Simulation summary

With r2SCAN, we obtain for Bi substituting for Mg in MgCd3S2Se2 in R3m (1 in 4) a calculated widest DOS gap near the Fermi level E_F of 1.002 eV and a calculated E_gap (HOMO-LUMO) of 0.118 eV.
With r2SCAN, we obtain for a Sn atom occupying a Bi lattice site (Sn_Bi) (site 1 of 3) in ordered Hf0.25Zr0.75Bi in Pmmn, #59 (1 out of 16) a ΔE_sub of 0.20 eV.
With r²SCAN+D3(BJ), we obtain for a Ge atom occupying a Sb lattice site (Ge_Sb) (3-fold site) in orthorhombic Sb2S3 (1 out of 16) a total magnetic moment per cell of 1 Bohr magnetons and a maximum site-projected spin moment of 0.216 Bohr magnetons.
With MACE-MPA-0 (machine-learned potential), we obtain for TiNb2Ga2 intermetallic in P4/mbm, #127 an atomic volume of 16.8 Å3/atom.
Calculations on hafnium tin selenide (Hf2Sn3Se10) in C2/m, #12 with SG4 (remark: doubtful: it includes the strain energy of another functional's geometry) yield a formation energy per atom of -0.68 eV/atom.
With HSE06, we obtain for Y2FeCo3 intermetallic in P6_3/mmc, #194 a calculated bandgap energy of 0.00 eV.
With PET-OMAD-S (machine-learned potential), we obtain for an In atom occupying an Ag lattice site (In_Ag) in MoPd9Ag2 intermetallic in P4/mmm, #123 (1 out of 4) a ΔE_sub of -1.77 eV.
With r2SCAN, we obtain for a neutral Pt vacancy defect (Vac_Pt) (site 3 of 4) in TiPt9Cu2 intermetallic in P4/mmm, #123 (48-atom simulation cell, with respect to the elemental phases) an energy of formation of 1.48 eV.
With r2SCAN, we obtain for a Ca atom occupying a Sr lattice site (Ca_Sr) in Sr2H3NO6 in P-62m, #189 (1 out of 4) a ΔE_sub of 0.14 eV.
With r²SCAN+D3(BJ)-ATM, we obtain for Sn2OFBr in Cmme, #67 a harmonic mean of the directional hole effective masses of 1.427 m_e.
Calculations on Cr substituting for Ti in C15 TiCo2 in Fd-3m (1 in 8) with BEEF-vdW (remark: doubtful) yield a ΔE_sub of 1.09 eV.
With HSE06, we obtain for the (10-10) surface of Cu11Al in P-62m (7.6 Å film) (remark: doubtful: it includes the strain energy of another functional's geometry) a surface energy γ of 1.56 J/m².
With HSE06, we obtain for the (110) surface of scandium copper tin sulfide (ScCuSnS3) in Cmc2_1, #36 (10.8 Å thick) an E_vac − E_CBM of 3.38 eV.
Calculations on a neutral Zn-on-Ir antisite defect (Zn_Ir) in IrPdZnSn intermetallic in I-4m2, #119 (simulation box of 32 atoms) with HSE06 yield a density of states N(E) averaged over approximately E_F ± 0.4 eV of 0.317 states/eV per atom.
Calculations on ordered Mg0.4Zn0.6S in C2, #5 with r2SCAN yield a bulk modulus B of 70 GPa.
With HISS, we obtain for a neutral O interstitial defect (O_i) in Mo3TaSe4Te4 in Cm, #8 (simulation box of 24 atoms) a density of states N(E) averaged over approximately E_F ± 0.4 eV of 0.138 states/eV per atom.
Calculations on V3Pt2 intermetallic in Fmmm, #69 with PBEsol yield an atomic volume of 13.7 Å3/atom.
Calculations on Au substituting for Pt in HfRhPtZn in I-4m2 (1 in 8) with r²SCAN+rVV10 yield a ΔE_sub of 1.29 eV.
With mBEEF, we obtain for the (100) surface of Ca2MgPd2 intermetallic in Immm, #71 (4.3 Å thick) a density of states N(E) averaged over approximately E_F ± 0.2 eV of 0.430 states/eV per atom.
With HSE06, we obtain for the (100) surface of ZnSr2NAs in P2_1/m, #11 (6.5 Å thick) a calculated bandgap energy of 0.91 eV.
With HSE06, we obtain for a neutral B vacancy defect (Vac_B) (site 1 of 2) in Al3NdB4O12 in R32, #155 (simulation box of 40 atoms) a maximum site-projected spin moment of 2.888 Bohr magnetons.
Calculations on a Ni atom occupying a P lattice site (Ni_P) in wurtzite-derived Mg2PN3 (1 out of 6) with LDA yield a total magnetic moment per cell of 1 Bohr magnetons and a maximum site-projected spin moment of 0.470 Bohr magnetons.
Calculations on a neutral Ti-on-Mn antisite defect (Ti_Mn) in titanium manganese oxide (TiMnO4) in Cccm, #66 (simulation box of 36 atoms) with HISS yield a calculated widest DOS gap near the Fermi level E_F of 3.914 eV, a calculated E_gap (HOMO-LUMO) of 3.914 eV, a total magnetic moment per cell of 15 Bohr magnetons and a maximum site-projected spin moment of 2.768 Bohr magnetons.
With r2SCAN, we obtain for Ta5W4Ru intermetallic in P4/mmm, #123 a density of states N(E) averaged over approximately E_F ± 0.4 eV of 0.552 states/eV per atom.
Calculations on strontium gold germanide (Sr3Au2Ge2) in C2/m, #12 with optPBE-vdW (remark: doubtful: it includes the strain energy of another functional's geometry) yield a formation energy per atom of -0.72 eV/atom.
With BLYP, we obtain for Ca3La4 intermetallic in I4/mmm, #139 a density of states N(E) averaged over approximately E_F ± 0.2 eV of 1.315 states/eV per atom.
Calculations on the (001) surface of perovskite RuYO3 (7.7 Å thick) with HSEsol yield a maximum site-projected spin moment of 1.815 Bohr magnetons.
With PET-OMAD-S (machine-learned potential), we obtain for a neutral Sn vacancy defect (Vac_Sn) in zinc tin selenide (Zn2SnSe4) in P-42m, #111 (28-atom simulation cell, with respect to the elemental phases) an energy of formation of 2.47 eV.
Calculations on the (110) surface of CaPb intermetallic in P4/mmm, #123 (10.1 Å thick) with PBEsol yield a work function of 2.97 eV.
Calculations on the (10-10) surface of vanadium molybdenum phosphide (VMoP2) in P-3m1, #164 (10.9 Å thick) with MS1 yield a surface energy γ of 1.71 J/m².
Calculations on a Ga atom occupying a Ni lattice site (Ga_Ni) in NiC2N2S2 in C2/m, #12 (1 out of 4) with r²SCAN+rVV10 yield a lattice parameter a of 10.39 Å, a b-axis lattice constant of 3.659 Å, a c-axis lattice parameter of 6.051 Å, an average distance from the dopant site to its 2 nearest neighbors of 1.976 Å and a relative change in volume per atom of 1.306 %.
With PBEsol, we obtain for the (110) surface of RuAl8 intermetallic in I4/mmm, #139 (11.9 Å thick) a density of states N(E) averaged over approximately E_F ± 0.2 eV of 0.480 states/eV per atom.